{"compound": "nitrogen-decorated oxygen vacancy close to the a-Al2O3/bixbyite-In2O3(001) interface", "system": "1.9 Å into the a-Al2O3 from interface 1", "method": "TASK", "remark": "one site in one model; the same calculation in HSE06 missed its lab check", "position of the 0/-1 defect level above the bixbyite In2O3 valence band maximum [eV]": 2.29}